Computed values

Crystal & Symmetry & Case & Method & Remark & Result & expt. \\
\hline
VIr8Ni2 & C2/m & (100) surface, 19.5 Å film & PBEsol & - & E_surf 2.92 J/m^2 & - \\
NbPtGe & Pnma & (010) surface, 7.9 Å film & HSE06 & - & density of states within about 0.2 eV of the Fermi energy 0.563 states/eV per atom & - \\
GaSeF & Pnnm & 2D form, 1 layer & HSE06+D3 & - & ionization energy 8.38 eV & - \\
Sc3Ge2 & R-3 & neutral Sc self-interstitial (Sc_i), 30-atom cell & r2SCAN & - & density of states within about 0.4 eV of the Fermi energy 0.715 states/eV per atom & - \\
TiNbC & R3m & Si atom occupying a C lattice site (SiC) (site 2 of 2), 1 in 8 & MACE-MPA-0 (machine-learned potential) & - & energy of substitution 2.72 eV & - \\
Sr2Cu3InSn4 & P-4m2 & - & r²SCAN+SOC & - & density of states within about 0.4 eV of the Fermi energy 0.313 states/eV per atom & - \\
Ti4ZnGeC2 & P-6m2 & (11-20) surface plane, 4.6 Å film & r2SCAN & - & E_surf 2.35 J/m^2 & - \\
SiC & Cmc21 & - & HSE06 & - & computed bandgap energy 2.93 eV & SiC (phase not stated): band gap 3.0 eV (298 K) \\
W3TeO12 & R-3 & - & HSE06 & - & computed bandgap energy 3.19 eV & - \\
VSnS2Se2 & P2/m & 2D form, 2 layers & PBEsol+SOC & - & computed bandgap energy 0.00 eV & - \\
Ca2HgI4 & R-3m & 2D form, 1 layer & SCAN+rVV10 & - & ionization energy 6.57 eV & - \\
CrGeO4 & I41md & (100) surface plane, 9.3 Å film & PET-OMat-S (machine-learned potential) & - & E_surf 0.75 J/m^2 & - \\
AgCuF6 & R-3 & (11-20) surface plane, 5.2 Å film & HSE06 & doubtful: it includes the strain energy of another functional's geometry & E_surf 0.38 J/m^2 & - \\
HfZr3N4 & C2/m & - & LAK & doubtful: it includes the strain energy of another functional's geometry & formation enthalpy -1.83 eV/atom & - \\
NiAs-type AlP & - & (11-20) surface plane, 5.4 Å film & PBEsol & - & electron work function 5.44 eV & - \\
CoPd3Ni4 & I4/mmm & (100) surface plane, 3.7 Å film & HSE06 & - & computed bandgap energy 0.00 eV & - \\
Mg2HfIn & P4/mmm & Ga atom occupying an In lattice site (GaIn), 1 in 8 & N12 & - & energy of substitution -0.31 eV & - \\
MgMnC2O6 & R-3 & neutral Mg antisite on the Mn site (MgMn), 40-atom cell & PBEsol+DMFT & - & maximum long-time d-shell magnetic moment in the paramagnetic phase 4.867 Bohr magnetons; highest instantaneous on-site magnetic moment of the d electrons 4.880 Bohr magnetons & - \\
CrHg5O6 & C2/c & neutral O vacancy (site 3 of 3), 24-atom cell, from the pure elements & r2SCAN & - & ΔEf 1.53 eV & - \\
Hf2TiMo3N6 & P1 & neutral Ti antisite on the Mo site (TiMo) (site 2 of 3), 36-atom cell & SOGGA11 & - & density of states within about 0.4 eV of the Fermi energy 0.327 states/eV per atom & - \\
BaMgS2 & Pnma & - & r2SCAN & - & orientationally averaged effective hole mass (harmonic average) 0.794 m_0 & - \\
CaMnF6 & R-3 & Cu atom occupying a Ca lattice site (CuCa), 1 in 4 & r2SCAN & - & energy of substitution 8.11 eV & - \\
KLi2Sb & R3m & - & RS-DDH & - & computed largest gap near EF 1.133 eV; computed electronic gap between occupied and empty levels 1.133 eV & - \\
BaLaTi2O6 & P4/mmm & neutral N interstitial, 30-atom cell & PBEsol & - & density of states within about 0.4 eV of the Fermi energy 0.234 states/eV per atom & - \\